Simulation summary

| compound | symmetry | case | theory | result |
|---|---|---|---|---|
| LaFClI | R3m | +1.5% equibiaxial strain in (0001) | r2SCAN+D3(BJ) | E_strain 4.718 meV/atom; average of the two in-plane principal stresses (tension taken as positive) 1.776 GPa |
| HfS2 | R-3m | - | DFT-LDA | volume per atom 21.4 Å³/atom |